DFT results

| formula | space group | theory | result |
|---|---|---|---|
| ScRh5Zn4 | P4/mmm, no. 123 | r2SCAN | interband ε2 at 3 eV 12; interband ε2 at 5 eV 8.6 |
| Pd2Te3 | R-3m, no. 166 | r2SCAN+rVV10 | interband ε2 at 3 eV 5.3; interband ε2 at 5 eV 4.2 |
| Ca2RuO4 | I4/mmm, no. 139 | r2SCAN | interband ε2 at 0.5 eV 1.5; interband ε2 at 0.75 eV 0.34; interband ε2 at 1 eV 0.15; interband ε2 at 1.25 eV 0.07; interband ε2 at 1.5 eV 0.01; interband ε2 at 2 eV 0.04 |
| Mg2HfZrRh4 | P4/mmm, no. 123 | r2SCAN | interband ε2 at 0.5 eV 79; interband ε2 at 0.75 eV 67; interband ε2 at 1 eV 56; interband ε2 at 1.25 eV 39; interband ε2 at 1.5 eV 22; interband ε2 at 2 eV 7.5 |
| Y4BTe3 | Cmmm, no. 65 | r2SCAN+rVV10 | interband ε2 at 3 eV 6.8; interband ε2 at 5 eV 9.1 |
| PdPtAl | Pnma, no. 62 | r2SCAN | interband ε2 at 3 eV 11; interband ε2 at 5 eV 6.1 |
| Ni2CuBi4 | Cmcm, no. 63 | r2SCAN+rVV10 | interband ε2 at 0.5 eV 45; interband ε2 at 0.75 eV 31; interband ε2 at 1 eV 31; interband ε2 at 1.25 eV 30; interband ε2 at 1.5 eV 26; interband ε2 at 2 eV 20 |
| ZrAsSe | Immm, no. 71 | r2SCAN | interband ε2 at 3 eV 13; interband ε2 at 5 eV 12 |